Simulation summary

According to HSE06-D3(BJ)//r²SCAN+rVV10, the reaction O-SiCl3* + NH3 → O-SiCl2(NH2)* + HCl (co-reactant's ligand exchange; following O-H* + SiCl4 → O-SiCl3* + HCl; the grafted Si is bonded to one O of the surface) on α-cristobalite SiO2(101) with 4.9 single silanols per nm² (1.63 nm² cell) (remark: r2SCAN+rVV10 missed its lab check on barriers) has a surface reaction barrier from the adsorbed reactant, E_act of 0.60 eV, a relative energy of the transition state (zero = separated reactants) of -0.11 eV, a reverse barrier (from the adsorbed state) of 0.60 eV and an overall energy barrier including desorption (largest rise from any state to a later one) of 0.76 eV.